Compound  Symmetry  Theory  Modulus of rigidity [GPa]  Young's modulus E [GPa]
Nb2Zr2C3As  No. 166  r²SCAN  150  369
Mg3SiTe  No. 166  r²SCAN+rVV10  19  48
PdLaSb  No. 186  r²SCAN  34  90
KCu2AsS4  I-42m  r²SCAN+rVV10  16  44